formula & space group & case & theory & electron effective mass [electron masses] \\
\hline
MoWO6 & Pmn21 & - & PBE & 0.76 \\
zircon (ZrSiO4) & - & - & PBE & 2.78 \\
Bi2Te3 & R-3m & atomically thin sheet, 3 layers & vdW-DF-cx & 0.08 \\
InScN2 & Pmmn & - & PBE & 0.71 \\